Computed values

Q: What does r2SCAN+rVV10 give for one HCl molecule on a freestanding h-BN monolayer with one hydrogen-passivated nanopore (a six-atom hexagon removed, 6 rim atoms, one H per rim atom) (at the TS for diffusion through the layer)?
A: The computed gap between the highest occupied and lowest unoccupied states at Γ for a sheet supercell of 72 atoms is 4.87 eV.